Computed values

When Ta2Nb3Mo3 (No. 71) is calculated with r²SCAN, the unscreened intraband plasma energy is 6.77 eV, the lowest principal unscreened plasma frequency is 5.72 eV, the energy of the lowest-lying plasmon is 14.18 eV, the quasi-static Q_LSPR (−ε1/ε2) at 633 nm is 0.17, the solar absorptance αs (opaque) is 33 % and the daylight transmission at 10 nm thickness is 18 %.

We ran r²SCAN on MgFe2P2 (No. 139) and found that its principal component of the electric field gradient at the magnesium site is -0.91 ×10²¹ V/m², its EFG asymmetry parameter η at the Mg site is 0.10, its absolute value of the nuclear quadrupole coupling constant of magnesium is 4.37 MHz, its highest nuclear quadrupole resonance frequency of magnesium is 1.31 MHz, its principal component of the electric field gradient at the iron site is -1.41 ×10²¹ V/m² and its EFG asymmetry parameter η at the Fe site is 0.25.